{"formula": "SnRbCsBrCl3I2", "sg": "C2, monoclinic", "xc": "DFT-PBEsol", "electron effective mass [m_e]": 0.46}